DFT results

1. barium zirconium fluoride (BaZr2F10) (C2/c, #15), (021) surface plane: DFT (r2SCAN) (remark: perhaps lowered by a distortion) surface energy γ 0.41 J/m2
2. barium aluminum germanide (Ba3Al2Ge2) (Immm, #71), (001) surface plane: DFT (r2SCAN) surface energy γ 0.32 J/m2
3. ReNi (P4/mmm), (201) surface: DFT (r2SCAN) WF 5.00 eV
4. calcium rhodium oxide (CaRh2O4) (Pnma, #62), (001) surface plane: r²SCAN+rVV10 surface energy γ 1.93 J/m2
5. Ti6Ga2C (P-3m1): DFT (r2SCAN) bulk modulus K 132 GPa
6. bismuth indium oxide (BiInO4) (Cmmm, #65): r²SCANh calculated E_gap 0.69 eV
7. Ti4CN (P21/c), (111) surface: DFT (r2SCAN) surface energy γ 2.79 J/m2
8. RbIrS2 (R-3m), (0001) surface: DFT (r2SCAN) surface energy γ 0.52 J/m2
9. ordered Ba0.5Ca0.5Te2 (100) surface (I422, #97): DFT (r2SCAN) surface energy γ 0.35 J/m2
10. Cu3AsTe4 (102) surface (I-42m, #121): DFT (r2SCAN) WF 5.13 eV
11. cesium thallium selenide (CsTlSe2) (I4/mcm, #140): DFT (r2SCAN) volume 34.9 Å^3/atom
12. scandium molybdenum silicide (ScMoSi) (P-62m, #189), (10-10) surface plane: DFT (r2SCAN) WF 3.60 eV